First-principles data

ZrCp2Cl2 adsorbed on Al-terminated D023-ZrAl3(110) / r2SCAN+rVV10//rev-vdW-DF2 (remark: the same calculation in rev-vdW-DF2 missed its lab check) / adsorption energy (negative if bound) -1.04 eV / formation energy (against Zr(s), CH4(g), HCl(g) and H2(g)) 6.57 eV
Zn on B's site beside an adatom of H in free-standing monolayer h-BN / rev-vdW-DF2 (remark: depends on the cell's size; a lower bound, as the guest's own compounds aren't counted; not checked against measurements) / formation energy when neutral (B-rich, with Zn from hcp Zn and H from H2 gas) 4.96 eV / formation energy when neutral (N-rich, with Zn from hcp Zn and H from H2 gas) 2.41 eV
Al_Si substitution at the coincidence-site-lattice interface between tetragonal MoSi2(110) and a graphene bilayer, substitution at the most open Si site, coverage one solute per 0.71 nm², 4:13 surface-cell coincidence, twist 13.9°, graphene strained 2.1%/1.8% / r2SCAN+rVV10 (remark: not checked against measurements; an idealized interface, with no sites tried inside the graphene) / segregation energy from a substitutional site in bulk MoSi2 (negative if bound) -0.27 eV
baddeleyite-type hafnia, Lu at the Hf position paired with In at the Hf position, total spin moment of 0 μB in the 0 charge state and 1 μB in the -1 charge state / HISS (remark: one charge is never the lowest (negative U); from an extrapolated curve; such values missed their lab check) / relaxation energy (charge 0, from the geometry of charge -1) 3.55 eV